Computed values

Compound  Symmetry  Case  Functional  Remark  Result
AlN  -  nitrogen vacancy neighboring a substitutional boron impurity at the aluminum site, μ<sub>tot</sub>(q = +3) = 0 μB, μ<sub>tot</sub>(q = +2) = 1 μB  HISS  such barriers missed their lab check, and real ones can be far lower  Marcus-theory energy barrier to electron capture, initial charge +3 2.03 eV; classical activation energy for hole capture at charge +2, from the CC diagram 0.04 eV; Marcus barrier for valence-band hole capture by the +2 charge state 0.04 eV
alpha-Al<sub>2</sub>O<sub>3</sub>  -  oxygen vacancy neighboring a substitutional fluorine impurity at the oxygen site, total spin moment of 0 μB in the +3 charge state and 1 μB in the +2 charge state, with a metastable structure in the +2 charge state  HSE06  the pair isn't bound at some charges; such barriers missed their lab check, and real ones can be far lower  Marcus-theory energy barrier to electron capture, initial charge +3 1.05 eV; classical activation energy for hole capture at charge +2, from the CC diagram 0.61 eV; Marcus barrier for valence-band hole capture by the +2 charge state 0.58 eV
monoclinic HfO2  P21/c  Mg on Hf's site next to a vacancy of O, on the O site with 3 Hf neighbours at a mean 2.08 Å, net spin 0 μB at charge +2 and 1 μB at charge +1  DD-r2SCAN  one charge is never the lowest (negative U); the carrier changes its orbital on the way; one vibration describes it poorly; from an extrapolated curve; such barriers missed their lab check, and real ones can be far lower  Marcus-theory energy barrier to electron capture, initial charge +2 0.19 eV
diamond cubic Si  Fd-3m  Pt on Si's site next to interstitial O, net spin 1 μB at charge +1 and 0 μB at charge 0  DD-r2SCAN  such barriers missed their lab check, and real ones can be far lower  Marcus-theory energy barrier to electron capture, initial charge +1 1.93 eV; Marcus barrier for valence-band hole capture by the 0 charge state 0.00 eV
α-quartz SiO<sub>2</sub>  P3<sub>2</sub>21  substitutional phosphorus impurity at the silicon site neighboring a substitutional boron impurity at the silicon site, total spin moment of 1 μB in the +1 charge state and 0 μB in the 0 charge state, with a metastable structure in the 0 charge state  DD-r2SCAN  the carrier changes its orbital on the way; such barriers missed their lab check, and real ones can be far lower  Marcus barrier for valence-band hole capture by the 0 charge state 0.00 eV
quartz-type GeO<sub>2</sub>  -  substitutional titanium impurity at the germanium site, μ<sub>tot</sub>(q = +1) = 1 μB, μ<sub>tot</sub>(q = 0) = 0 μB  DD-r2SCAN  the same atoms are lower as another defect; the carrier changes its orbital on the way; such barriers missed their lab check, and real ones can be far lower  Marcus barrier for valence-band hole capture by the 0 charge state 0.00 eV
rutile TiO<sub>2</sub>  -  substitutional iridium impurity at the titanium site, μ<sub>tot</sub>(q = -1) = 0 μB, μ<sub>tot</sub>(q = -2) = 1 μB  DD-r2SCAN  depends on the cell's size; the host also self-traps holes; from an extrapolated curve; such barriers missed their lab check, and real ones can be far lower  Marcus barrier for valence-band hole capture by the -2 charge state 1.91 eV
bixbyite In<sub>2</sub>O<sub>3</sub>  Ia-3  substitutional manganese impurity at the indium site, 6-coordinate In site, mean In–O bond length 2.19 Å, spin-only moments 3 μB (charge +1) and 4 μB (charge 0), charge +1 in a higher-lying local minimum  HISS  such barriers missed their lab check, and real ones can be far lower  Marcus-theory energy barrier to electron capture, initial charge +1 0.06 eV
β-Ga2O3  C2/m  Mg on Ga's site next to a vacancy of Ga, on the Ga site with 4 O neighbours at a mean 1.84 Å and the Ga site with 6 O neighbours at a mean 2.00 Å, net spin 2 μB at charge -2 and 1 μB at charge -3, in a metastable form at charge -3  HSE06  the pair isn't bound at some charges; the host also self-traps holes; its two charges lie on unlike sites; such barriers missed their lab check, and real ones can be far lower  Marcus barrier for valence-band hole capture by the -3 charge state 0.35 eV
cubic Y<sub>2</sub>O<sub>3</sub>  Ia-3  oxygen interstitial, total spin moment of 0 μB in the 0 charge state and 1 μB in the -1 charge state, with a metastable structure in the 0 charge state  DD-r2SCAN  a lower electronic state was found; one charge is never the lowest (negative U); one vibration describes it poorly; the host also self-traps holes; from an extrapolated curve; such barriers missed their lab check, and real ones can be far lower  Marcus barrier for valence-band hole capture by the -1 charge state 0.09 eV